First-principles data

crystal, symmetry, theory, calculated band-gap energy [eV]
GdZr6WO16, I-4m2, HSE06 hybrid DFT, 2.2
CsAlSi3P4, P21/m, HSE06 hybrid DFT, 2.1
Re4C2N, P63/mmc, r2SCAN meta-GGA, 0.0
YHf₆N₉, "R3̄, no. 148", r2SCANh, 2.6